DFT-HSE06 predicts that monoclinic Pt1 S1 Te1(001) (P2_1/m, no. 11) (13.4 Å film) has a calculated band gap of 0.00 eV. DFT-PBEsol gives hexagonal Pd1 S2 V1 (P-6m2, no. 187) an energy of formation of -0.82 eV per atom. DFT-r2SCAN gives neutral carbon at an interstitial site (C_i) in trigonal Ba3 Bi1 O9 Sc2 (P-3m1, no. 164) (30-atom cell, from the pure elements) a defect formation energy of -2.46 eV. PBEsol+SOC predicts that a neutral Sb-on-Ru antisite in HfRuSb (F-43m) (24-atom cell, from the pure elements) has a defect formation energy of 0.79 eV. r2SCAN+rVV10 gives monoclinic Al1 Nb1 O7 Sc2(010) (Cm, no. 8) (13.3 Å film) a surface energy of 1.47 J/m². PBEsol+DMFT gives rhombohedral Mg2 Mn1 S8 Sc3 (R-3m, no. 166) a largest lasting moment of a d shell in the paramagnet of 3.913 μB and a largest instantaneous moment of a d shell of 4.044 μB. HSEsol predicts that tetragonal C1 N4 Nb4 Ta1(110) (I4mm, no. 107) (4.4 Å film) has a calculated band gap of 0.00 eV. MS1 predicts that hexagonal Ga3 Ir2 Mg3 Rh1(10-10) (P-62m, no. 189) (18.8 Å film) has a work function of 4.20 eV. SCAN predicts that Pd2Cd3In3 (Amm2) has a calculated band gap of 0.00 eV. DFT-HSE06 gives trigonal Cd1 Cl6 Cs1 Sc1 (P312, no. 149) a calculated band gap of 5.19 eV. HSE06@PBE gives orthorhombic Al3 Ga2 N1 P4 (Imm2, no. 44) a calculated band gap of 1.50 eV. DFT-PBEsol gives triclinic Ba1 Cr1 F8 Sr2 (P-1, no. 2) a shear modulus (Hill average) of 22.66 GPa, a Young's modulus (Hill average) of 58.33 GPa, a largest spin moment on one atom of 3.167 μB, a Poisson's ratio (Hill average) of 0.287, a longitudinal speed of sound in a polycrystal of 4.164 km/s and a transverse speed of sound in a polycrystal of 2.276 km/s.